Simulation summary

Rb2AcReN4 in Pmn21
functional: r2SCAN
density of states effective mass for electrons: 1.4 m_e
300 K effective density of conduction-band states N$_C$: 4.3e+19 per cm³
energy difference between the first and second conduction bands: 0.36 eV
hole effective mass: 2.8 m_e
m$_{dh}$*: 2.5 m_e
effective density of states in the valence band at 300 K: 9.8e+19 per cm³

C$_3$H$_4$BN$_2$Cl$_3$ in P-1, no. 2
functional: r2SCAN+rVV10
density of states effective mass for electrons: 2.9 m_e
300 K effective density of conduction-band states N$_C$: 1.3e+20 per cm³
energy difference between the first and second conduction bands: 0.11 eV
hole effective mass: 4.1 m_e
m$_{dh}$*: 4.7 m_e
effective density of states in the valence band at 300 K: 2.6e+20 per cm³

Zn$_3$SnF$_8$ in Cm, no. 8
functional: r2SCAN
density of states effective mass for electrons: 1.3 m_e
300 K effective density of conduction-band states N$_C$: 3.9e+19 per cm³
energy difference between the first and second conduction bands: 1.09 eV
hole effective mass: 2.8 m_e
m$_{dh}$*: 5.7 m_e
effective density of states in the valence band at 300 K: 3.4e+20 per cm³

Tb$_3$YN$_4$ in Cmmm, no. 65
functional: r2SCAN
density of states effective mass for electrons: 0.55 m_e
300 K effective density of conduction-band states N$_C$: 1e+19 per cm³
energy difference between the first and second conduction bands: 0.00 eV
hole effective mass: 0.48 m_e
m$_{dh}$*: 1.2 m_e
effective density of states in the valence band at 300 K: 3.2e+19 per cm³

NaLiTiS$_3$ in P2$_1$/m, no. 11
functional: r2SCAN
density of states effective mass for electrons: 3.7 m_e
300 K effective density of conduction-band states N$_C$: 1.8e+20 per cm³
energy difference between the first and second conduction bands: 0.02 eV
hole effective mass: 0.87 m_e
m$_{dh}$*: 1.6 m_e
effective density of states in the valence band at 300 K: 4.9e+19 per cm³

C$_{15}$H$_{15}$AsMoO$_3$Si in P-1, no. 2
functional: r2SCAN+rVV10
density of states effective mass for electrons: 8.5 m_e
300 K effective density of conduction-band states N$_C$: 6.2e+20 per cm³
energy difference between the first and second conduction bands: 0.08 eV
hole effective mass: 25 m_e
m$_{dh}$*: 11 m_e
effective density of states in the valence band at 300 K: 9.7e+20 per cm³

R-manganese(IV) oxide
functional: r2SCAN+U
density of states effective mass for electrons: 3.9 m_e
300 K effective density of conduction-band states N$_C$: 1.9e+20 per cm³
energy separation to the next conduction band of the same spin: 0.35 eV
hole effective mass: 3.7 m_e
m$_{dh}$*: 3.4 m_e
effective density of states in the valence band at 300 K: 1.6e+20 per cm³

TlAlBr$_4$ in P2/c, no. 13
functional: r2SCAN+rVV10
density of states effective mass for electrons: 2.1 m_e
300 K effective density of conduction-band states N$_C$: 7.5e+19 per cm³
energy difference between the first and second conduction bands: 0.00 eV
hole effective mass: 3.6 m_e
m$_{dh}$*: 3.7 m_e
effective density of states in the valence band at 300 K: 1.8e+20 per cm³

KLaTiS4 in P21/m
functional: r2SCAN+rVV10
density of states effective mass for electrons: 3.4 m_e
300 K effective density of conduction-band states N$_C$: 1.6e+20 per cm³
energy difference between the first and second conduction bands: 0.07 eV
hole effective mass: 1.3 m_e
m$_{dh}$*: 2.8 m_e
effective density of states in the valence band at 300 K: 1.2e+20 per cm³

K$_2$LiGaF$_6$ in Fm-3m, no. 225
functional: r2SCAN
density of states effective mass for electrons: 0.67 m_e
300 K effective density of conduction-band states N$_C$: 1.4e+19 per cm³
energy difference between the first and second conduction bands: 3.46 eV
hole effective mass: 4.3 m_e
m$_{dh}$*: 15 m_e
effective density of states in the valence band at 300 K: 1.4e+21 per cm³

LiPb2NiO6 in P1
functional: r2SCAN+U
density of states effective mass for electrons: 0.33 m_e
300 K effective density of conduction-band states N$_C$: 4.7e+18 per cm³
energy separation to the next conduction band of the same spin: 0.68 eV
energy of the opposite-spin conduction band minimum above the CBM: 0.01 eV
hole effective mass: 2.4 m_e
m$_{dh}$*: 2.1 m_e

NaCuRhF$_6$ in P4$_2$nm, no. 102
functional: r2SCAN
density of states effective mass for electrons: 9.6 m_e
300 K effective density of conduction-band states N$_C$: 7.5e+20 per cm³
energy separation to the next conduction band of the same spin: 0.00 eV
hole effective mass: 11 m_e
m$_{dh}$*: 14 m_e
effective density of states in the valence band at 300 K: 1.3e+21 per cm³

K$_3$Na$_2$TlF$_6$ in C2/m, no. 12
functional: r2SCAN
density of states effective mass for electrons: 5.2 m_e
300 K effective density of conduction-band states N$_C$: 3e+20 per cm³
energy difference between the first and second conduction bands: 0.91 eV
hole effective mass: 3.5 m_e
m$_{dh}$*: 6.5 m_e
effective density of states in the valence band at 300 K: 4.1e+20 per cm³

CuMg$_9$O$_{10}$ in C2/m, no. 12
functional: r2SCAN
density of states effective mass for electrons: 12 m_e
300 K effective density of conduction-band states N$_C$: 1.1e+21 per cm³
energy separation to the next conduction band of the same spin: 3.05 eV
hole effective mass: 8.4 m_e
m$_{dh}$*: 8.6 m_e
effective density of states in the valence band at 300 K: 6.3e+20 per cm³

SrLaMnN$_4$ in P2$_1$/m, no. 11
functional: r2SCAN
density of states effective mass for electrons: 2.8 m_e
300 K effective density of conduction-band states N$_C$: 1.2e+20 per cm³
energy difference between the first and second conduction bands: 0.45 eV
hole effective mass: 3.8 m_e
m$_{dh}$*: 8.2 m_e
effective density of states in the valence band at 300 K: 5.9e+20 per cm³

Sb$_2$(HPO$_3$)$_3$ in P-1, no. 2
functional: r2SCAN
density of states effective mass for electrons: 3.9 m_e
300 K effective density of conduction-band states N$_C$: 2e+20 per cm³
energy difference between the first and second conduction bands: 0.00 eV
hole effective mass: 2.3 m_e
m$_{dh}$*: 2.7 m_e
effective density of states in the valence band at 300 K: 1.1e+20 per cm³

LiAgCu$_2$O$_2$ in Ibam, no. 72
functional: r2SCAN
density of states effective mass for electrons: 1.7 m_e
300 K effective density of conduction-band states N$_C$: 5.4e+19 per cm³
energy difference between the first and second conduction bands: 0.04 eV
hole effective mass: 1.4 m_e
m$_{dh}$*: 2.4 m_e
effective density of states in the valence band at 300 K: 9.2e+19 per cm³

KSO3Cl in Pnma
functional: r2SCAN
density of states effective mass for electrons: 1.7 m_e
300 K effective density of conduction-band states N$_C$: 5.8e+19 per cm³
energy difference between the first and second conduction bands: 0.11 eV
hole effective mass: 11 m_e
m$_{dh}$*: 15 m_e
effective density of states in the valence band at 300 K: 1.4e+21 per cm³

ScSnF7 in P21/c
functional: r2SCAN
density of states effective mass for electrons: 1.2 m_e
300 K effective density of conduction-band states N$_C$: 3.3e+19 per cm³
energy difference between the first and second conduction bands: 0.17 eV
m$_{dh}$*: 28 m_e
effective density of states in the valence band at 300 K: 3.6e+21 per cm³
valence-band separation E$_{v1}$ − E$_{v2}$: 0.00 eV

Sr3Cr2TiO9 in C2
functional: r2SCAN+U
density of states effective mass for electrons: 18 m_e
300 K effective density of conduction-band states N$_C$: 1.9e+21 per cm³
energy separation to the next conduction band of the same spin: 0.00 eV
hole effective mass: 4.2 m_e
m$_{dh}$*: 8.0 m_e
effective density of states in the valence band at 300 K: 5.7e+20 per cm³

RaSe$_3$ in P-42$_1$m, no. 113
functional: r2SCAN+rVV10
density of states effective mass for electrons: 0.77 m_e
300 K effective density of conduction-band states N$_C$: 1.7e+19 per cm³
energy difference between the first and second conduction bands: 0.06 eV
hole effective mass: 1.9 m_e
m$_{dh}$*: 2.9 m_e
effective density of states in the valence band at 300 K: 1.2e+20 per cm³

CaSc2ZrO6 in R3
functional: r2SCAN
density of states effective mass for electrons: 16 m_e
300 K effective density of conduction-band states N$_C$: 1.6e+21 per cm³
energy difference between the first and second conduction bands: 0.01 eV
hole effective mass: 3.8 m_e
m$_{dh}$*: 8.7 m_e
effective density of states in the valence band at 300 K: 6.4e+20 per cm³

KNaCdSnS4 in I-4
functional: r2SCAN+rVV10
density of states effective mass for electrons: 0.31 m_e
300 K effective density of conduction-band states N$_C$: 4.3e+18 per cm³
energy difference between the first and second conduction bands: 1.66 eV
hole effective mass: 1.3 m_e
m$_{dh}$*: 1.4 m_e
effective density of states in the valence band at 300 K: 4.4e+19 per cm³

LaTaN$_3$ in P2$_1$/c, no. 14
functional: r2SCAN
density of states effective mass for electrons: 2.0 m_e
300 K effective density of conduction-band states N$_C$: 6.9e+19 per cm³
energy difference between the first and second conduction bands: 0.34 eV
hole effective mass: 1.0 m_e
m$_{dh}$*: 0.96 m_e
effective density of states in the valence band at 300 K: 2.3e+19 per cm³